Cd2HgZnTe4 (P3m1), P3m1 order with 30% unlike pairs
functional: HSE06@PBE
computed bandgap energy: 0.9 eV

CuBiSbCl (R3m), at 1 GPa
functional: PBE+D3(BJ)
average volume per atom: 29 Å3/atom

cubic CrN (Fm-3m, No. 225), on the lattice of NbN
functional: revPBE
average band velocity magnitude at E_F: 2.357 10⁵ m/s
spin polarisation in the vicinity of the Fermi level: 80.04 %
maximum local spin moment: 2.749 μB
experiment: unstrained CrN (orthorhombic, Pnma): ordered moment 2.4 μB (for Cr)

rhombohedral Ti2Pd2AlP (R3m, No. 160)
functional: PET-OMat-S (machine-learned potential)
wavenumber of the lowest-lying optical phonon at the Brillouin zone centre (negative if imaginary): 94.54 1/cm